Computed values

α-Al2O3 (R-3c), Pb on Al's site, charge 0, spin 1/2, about C3 symmetry, nucleus: Pb with 6 O at 2.10 to 2.33 Å, part of the defect and with the most spin | PBEsol on HSE06 geometries (remark: the isotropic part lacks core polarization) | A_iso(²⁰⁷Pb): 37701 MHz | anisotropic ²⁰⁷Pb hyperfine constant b (A∥ = a + 2b): 26.4 MHz